| formula | symmetry | system | theory | remark | result |
|---|---|---|---|---|---|
| an isolated pair of neutral Be and Lu atoms | - | lowest electronic state found, spin-unrestricted | scalar-relativistic PBE0 | unlike r2SCAN's | N↑ − N↓ at 0.3 Å separation 1; N↑ − N↓ at 0.35 Å separation 1 |
| CuTi2 | I4/mmm | r2SCAN lattice parameters and atomic positions | LAK + Boltzmann transport with a constant mean free path | the same calculation in r2SCAN missed its lab check | Hall carrier density at 295 K from the absolute value of the average Hall coefficient 1.34 ×10²² cm⁻³; Hall mobility at 295 K divided by the mean free path in nm 2.55 cm² V⁻¹ s⁻¹ |